Calculated properties

Calculations on AlCl3 adsorbed on Al/Cu-terminated η2-CuAl(001) (axes b < c < a) with rev-vdW-DF2 (remark: this method missed its lab check on binding energies) yield a free energy of adsorption with harmonic vibrational contributions at 200 °C and 10 Pa of -0.95 eV, a free energy of adsorption with harmonic vibrational contributions at 300 °C and 10 Pa of -0.71 eV and a free energy of adsorption with harmonic vibrational contributions at 400 °C and 10 Pa of -0.46 eV.
With optB88-vdW//rev-vdW-DF2, we obtain for CpAl(CH₃CH(CH₂)CH₃)2 on Al/Ru-terminated RuAl(110) (remark: the same calculation in rev-vdW-DF2 missed its lab check on binding energies; an adsorbate's ring lies on the surface, and has nearly left its metal) a free energy of adsorption with harmonic vibrational contributions at 200 °C and 10 Pa of -1.65 eV, a free energy of adsorption with harmonic vibrational contributions at 300 °C and 10 Pa of -1.29 eV and a free energy of adsorption with harmonic vibrational contributions at 400 °C and 10 Pa of -0.94 eV.
With RPBE//rev-vdW-DF2, we obtain for the SiH$_3$I adsorbate on a Sc/Si-terminated ScSi(010) slab (bulk axes c < a < b) (remark: the same calculation in rev-vdW-DF2 missed its lab check on binding energies; a pose with a barely broken bond is lower; some starts fell apart, so it may be short-lived) a free energy of adsorption with harmonic vibrational contributions at 200 °C and 10 Pa of 0.16 eV, a free energy of adsorption with harmonic vibrational contributions at 300 °C and 10 Pa of 0.41 eV and a free energy of adsorption with harmonic vibrational contributions at 400 °C and 10 Pa of 0.65 eV.
Calculations on Al(CH$_3$CH(CH$_2$)CH$_3$)Cl$_2$ adsorbate on NiAl(100) with Al termination with rev-vdW-DF2 (remark: this method missed its lab check on binding energies) yield a free energy of adsorption with harmonic vibrational contributions at 200 °C and 10 Pa of -1.30 eV, a free energy of adsorption with harmonic vibrational contributions at 300 °C and 10 Pa of -1.02 eV and a free energy of adsorption with harmonic vibrational contributions at 400 °C and 10 Pa of -0.74 eV.
With optB88-vdW//rev-vdW-DF2, we obtain for the c-C5H6 adsorbate on the (100) facet of Rh (remark: the same calculation in rev-vdW-DF2 missed its lab check on binding energies) a free energy of adsorption with harmonic vibrational contributions at 200 °C and 10 Pa of -1.21 eV, a free energy of adsorption with harmonic vibrational contributions at 300 °C and 10 Pa of -0.93 eV and a free energy of adsorption with harmonic vibrational contributions at 400 °C and 10 Pa of -0.65 eV.
With optB88-vdW//rev-vdW-DF2, we obtain for CH$_2$CHNCH$_2$/Ni$_2$Al$_3$(10-11) (Al-terminated) (remark: the same calculation in rev-vdW-DF2 missed its lab check on binding energies) a free energy of adsorption with harmonic vibrational contributions at 200 °C and 10 Pa of -1.84 eV, a free energy of adsorption with harmonic vibrational contributions at 300 °C and 10 Pa of -1.54 eV and a free energy of adsorption with harmonic vibrational contributions at 400 °C and 10 Pa of -1.25 eV.
With RPBE//rev-vdW-DF2, we obtain for CH$_3$NC(CH$_3$)NCH$_2$ on Co/Si-terminated CoSi$_2$(110) (remark: the same calculation in rev-vdW-DF2 missed its lab check on binding energies) a free energy of adsorption with harmonic vibrational contributions at 200 °C and 10 Pa of -0.48 eV, a free energy of adsorption with harmonic vibrational contributions at 300 °C and 10 Pa of -0.17 eV and a free energy of adsorption with harmonic vibrational contributions at 400 °C and 10 Pa of 0.14 eV.
Calculations on SiI$_3$CH$_3$/Mo$_5$Si$_3$(110) (Si-terminated) with r2SCAN+rVV10//rev-vdW-DF2 (remark: the same calculation in rev-vdW-DF2 missed its lab check on binding energies) yield a free energy of adsorption with harmonic vibrational contributions at 200 °C and 10 Pa of 0.48 eV, a free energy of adsorption with harmonic vibrational contributions at 300 °C and 10 Pa of 0.75 eV and a free energy of adsorption with harmonic vibrational contributions at 400 °C and 10 Pa of 1.02 eV.
Calculations on iridium hexafluoroacetylacetonate Ir(hfac)(CO)$_2$ adsorbate on the Ir(100) surface (hfac: hexafluoroacetylacetonate) with rev-vdW-DF2 (remark: this method missed its lab check on binding energies) yield a free energy of adsorption with harmonic vibrational contributions at 200 °C and 10 Pa of -2.08 eV, a free energy of adsorption with harmonic vibrational contributions at 300 °C and 10 Pa of -1.78 eV and a free energy of adsorption with harmonic vibrational contributions at 400 °C and 10 Pa of -1.48 eV.
With optB88-vdW//rev-vdW-DF2, we obtain for Al(N(CH3)2)3 adsorbed on Al/Cu-terminated θ-CuAl2(101) (remark: the same calculation in rev-vdW-DF2 missed its lab check on binding energies) a free energy of adsorption with harmonic vibrational contributions at 200 °C and 10 Pa of -1.01 eV, a free energy of adsorption with harmonic vibrational contributions at 300 °C and 10 Pa of -0.71 eV and a free energy of adsorption with harmonic vibrational contributions at 400 °C and 10 Pa of -0.42 eV.
Calculations on Zn(C$_2$H$_5$)$_2$_ads on tungsten (110) with r2SCAN+rVV10//rev-vdW-DF2 (remark: the same calculation in rev-vdW-DF2 missed its lab check on binding energies; some starts fell apart, so it may be short-lived) yield a free energy of adsorption with harmonic vibrational contributions at 200 °C and 10 Pa of -0.96 eV, a free energy of adsorption with harmonic vibrational contributions at 300 °C and 10 Pa of -0.69 eV and a free energy of adsorption with harmonic vibrational contributions at 400 °C and 10 Pa of -0.43 eV.
Calculations on Al(CH$_3$)$_2$F_ads on platinum (111) with RPBE//rev-vdW-DF2 (remark: the same calculation in rev-vdW-DF2 missed its lab check on binding energies; a bond is so stretched that an adsorbate may be little more than its pieces) yield a free energy of adsorption with harmonic vibrational contributions at 200 °C and 10 Pa of 0.35 eV, a free energy of adsorption with harmonic vibrational contributions at 300 °C and 10 Pa of 0.63 eV and a free energy of adsorption with harmonic vibrational contributions at 400 °C and 10 Pa of 0.92 eV.
Calculations on Al(CH$_3$)$_2$I on Al-terminated ZrAl$_3$(110) with the ZrAl₃-type (D0₂₃) structure with rev-vdW-DF2 (remark: this method missed its lab check on binding energies; some starts fell apart, so it may be short-lived) yield a free energy of adsorption with harmonic vibrational contributions at 200 °C and 10 Pa of -0.07 eV, a free energy of adsorption with harmonic vibrational contributions at 300 °C and 10 Pa of 0.22 eV and a free energy of adsorption with harmonic vibrational contributions at 400 °C and 10 Pa of 0.50 eV.
Calculations on CO on Hf/N-terminated HfN(100) with rev-vdW-DF2 (remark: this method missed its lab check on binding energies) yield a free energy of adsorption with harmonic vibrational contributions at 200 °C and 10 Pa of -0.06 eV, a free energy of adsorption with harmonic vibrational contributions at 300 °C and 10 Pa of 0.16 eV and a free energy of adsorption with harmonic vibrational contributions at 400 °C and 10 Pa of 0.38 eV.
Calculations on adsorbed CH$_3$C(CH$_2$)NH$_2$ on Ni–Si-terminated NiSi(010) (lattice constants ordered b < a < c) with optB88-vdW//rev-vdW-DF2 (remark: the same calculation in rev-vdW-DF2 missed its lab check on binding energies) yield a free energy of adsorption with harmonic vibrational contributions at 200 °C and 10 Pa of -0.87 eV, a free energy of adsorption with harmonic vibrational contributions at 300 °C and 10 Pa of -0.56 eV and a free energy of adsorption with harmonic vibrational contributions at 400 °C and 10 Pa of -0.25 eV.
Calculations on AlH2(dmap) adsorbed on Ni(111) (dmap: 1-dimethylamino-2-propoxide) with rev-vdW-DF2 (remark: this method missed its lab check on binding energies; some starts fell apart, so it may be short-lived) yield a free energy of adsorption with harmonic vibrational contributions at 200 °C and 10 Pa of -1.03 eV, a free energy of adsorption with harmonic vibrational contributions at 300 °C and 10 Pa of -0.75 eV and a free energy of adsorption with harmonic vibrational contributions at 400 °C and 10 Pa of -0.48 eV.
With optB88-vdW//rev-vdW-DF2, we obtain for Ti(N(CH3)2)2Cl2 adsorbed on Si/Ti-terminated C54-TiSi2(131) (axes a < b < c) (remark: the same calculation in rev-vdW-DF2 missed its lab check on binding energies) a free energy of adsorption with harmonic vibrational contributions at 200 °C and 10 Pa of -1.60 eV, a free energy of adsorption with harmonic vibrational contributions at 300 °C and 10 Pa of -1.25 eV and a free energy of adsorption with harmonic vibrational contributions at 400 °C and 10 Pa of -0.90 eV.